According to DFT (r2SCAN), a dilute As impurity in Co6Si2B [P-62m, no. 189] has an arsenic heat of solution of 0.17 eV, an arsenic solution energy E_sol at saturation of 0.59 eV and a ΔV per As atom of 2.8 Å^3.
At the DFT (r2SCAN) level, a dilute As impurity in Hf3N [R-3c, no. 167] shows an arsenic heat of solution of -0.45 eV, an arsenic solution energy E_sol at saturation of 2.27 eV and a ΔV per As atom of 18.7 Å^3.
According to DFT (r2SCAN), a dilute As impurity in ordered Hf0.5Ti0.5C [R-3m, no. 166] has an arsenic heat of solution of 0.88 eV, an arsenic solution energy E_sol at saturation of 2.01 eV and a ΔV per As atom of 13.4 Å^3.
At the DFT (r2SCAN) level, a dilute As solute in Hf6C5N [C2/m] shows an arsenic heat of solution of 0.58 eV, an arsenic solution energy E_sol at saturation of 2.34 eV and a ΔV per As atom of 15.3 Å^3.